Simulation summary

gaseous IrO2F2, name: difluorodioxoiridium; ωB97M-V//ωB97X-D3(BJ) (remark: spin-contaminated); anion energy change on optimisation from the neutral molecule's geometry -1.68 eV
gaseous Fe(CO)(NO), name: carbonyl(nitrosyl)iron; ωB97M-V//ωB97X-D3(BJ) (remark: spin-contaminated); anion energy change on optimisation from the neutral molecule's geometry -0.27 eV
gaseous HfCp2, name: bis(cyclopentadienyl)hafnium; ωB97M-V//ωB97X-D3(BJ) (remark: a ground state's spin is unsure; more diffuse functions might bind the anion more); anion energy change on optimisation from the neutral molecule's geometry -0.01 eV
gaseous GaBr3(C2H4), name: tribromo(ethylene)gallium; ωB97M-V//ωB97X-D3(BJ) (remark: an electronic state is unsure); anion energy change on optimisation from the neutral molecule's geometry -1.76 eV
gaseous In(NMe2), name: (dimethylamido)indium; ωB97M-V//ωB97X-D3(BJ) (remark: more diffuse functions might bind the anion more); anion energy change on optimisation from the neutral molecule's geometry -0.05 eV
gaseous Nb(O)Me, name: methyloxoniobium; ωB97M-V//ωB97X-D3(BJ) (remark: a ground state's spin is unsure; spin-contaminated); anion energy change on optimisation from the neutral molecule's geometry -0.03 eV
gaseous Ni(EtCp)F, name: (ethylcyclopentadienyl)fluoronickel; ωB97M-V//ωB97X-D3(BJ); anion energy change on optimisation from the neutral molecule's geometry -0.19 eV
gaseous HfI, name: hafnium monoiodide; ωB97M-V//ωB97X-D3(BJ); anion energy change on optimisation from the neutral molecule's geometry -0.18 eV
gaseous Ru(O2CH)2, name: bis(formato)ruthenium; ωB97M-V//ωB97X-D3(BJ) (remark: a ground state's spin is unsure); anion energy change on optimisation from the neutral molecule's geometry -0.11 eV
gaseous IrF3Cl, name: chlorotrifluoroiridium; ωB97M-V//ωB97X-D3(BJ); anion energy change on optimisation from the neutral molecule's geometry -0.24 eV
gaseous MoO2Cl(NEtMe), name: chloro(ethylmethylamido)dioxomolybdenum; ωB97M-V//ωB97X-D3(BJ); anion energy change on optimisation from the neutral molecule's geometry -0.92 eV
gaseous HfH, name: hafnium monohydride; ωB97M-V//ωB97X-D3(BJ); anion energy change on optimisation from the neutral molecule's geometry -0.03 eV
gaseous SnCl2(NMe2), name: dichloro(dimethylamido)tin; ωB97M-V//ωB97X-D3(BJ); anion energy change on optimisation from the neutral molecule's geometry -0.61 eV
gaseous RhH2Cl, name: chlorodihydridorhodium; ωB97M-V//ωB97X-D3(BJ) (remark: a species has a lower, rearranged form); anion energy change on optimisation from the neutral molecule's geometry -1.05 eV
gaseous ReS3, name: rhenium trisulfide; ωB97M-V//ωB97X-D3(BJ); anion energy change on optimisation from the neutral molecule's geometry -0.19 eV
gaseous TaH2F, name: fluorodihydridotantalum; ωB97M-V//ωB97X-D3(BJ) (remark: a ground state's spin is unsure); anion energy change on optimisation from the neutral molecule's geometry -0.13 eV
gaseous CCl2Br2, name: dibromodichloromethane; ωB97M-V//ωB97X-D3(BJ); anion energy change on optimisation from the neutral molecule's geometry -1.16 eV
gaseous CrO2, name: chromium dioxide; ωB97M-V//ωB97X-D3(BJ); anion energy change on optimisation from the neutral molecule's geometry -0.14 eV
gaseous Sn(CH2SiMe3)Cl3, name: trichloro(trimethylsilylmethyl)tin; ωB97M-V//ωB97X-D3(BJ); anion energy change on optimisation from the neutral molecule's geometry -1.52 eV
gaseous NCl, name: nitrogen monochloride; ωB97M-V//ωB97X-D3(BJ) (remark: the ion is at best metastable); anion energy change on optimisation from the neutral molecule's geometry -0.17 eV
gaseous IrMeCl3, name: trichloro(methyl)iridium; ωB97M-V//ωB97X-D3(BJ) (remark: a ground state's spin is unsure); anion energy change on optimisation from the neutral molecule's geometry -0.39 eV
gaseous MoO(acac), name: (acetylacetonato)oxomolybdenum; ωB97M-V//ωB97X-D3(BJ) (remark: a ground state's spin is unsure; spin-contaminated); anion energy change on optimisation from the neutral molecule's geometry -0.11 eV
gaseous NiCl2(OH2), name: aquadichloronickel; ωB97M-V//ωB97X-D3(BJ); adiabatic minus vertical energy of the anion (relaxed anion is a loose complex of fragments) -0.45 eV
gaseous Ni(OMe)2, name: dimethoxonickel; ωB97M-V//ωB97X-D3(BJ); anion energy change on optimisation from the neutral molecule's geometry -0.36 eV